Simulation summary

the reaction HCOOH* + Br* → HCOO* + HBr* on Mo(321) precovered with 6.3 Br per nm², 1.11 nm² cell | r²SCAN+rVV10//rev-vdW-DF2 (remark: the same calculation in rev-vdW-DF2 missed its lab check on clean surfaces' barriers; the layer rearranges into a higher form than its reference, and a lower one may exist; it binds differently on the clean surface) | coverage-induced shift of the transition-state energy from its clean-surface value, both relative to the gas phase 1.49 eV